First-principles data

formula	system	method	remark	(+1/0) charge transition level above the VBM of 4H-SiC [eV]	(0/-1) charge transition level above the VBM of 4H-SiC [eV]
interstitial hydrogen near the interfaces of SiO2 with the two polar faces of 4H-SiC (model 3)	5.0 Å past interface 1 into amorphous SiO2 on the 4H-SiC(0001) Si face, bonds to 1 O when charged +1, to 1 Si when charged -1	HISS	one site in one model; a metastable level in HSE06; the same calculation in HSE06 missed its lab check	2.93	1.90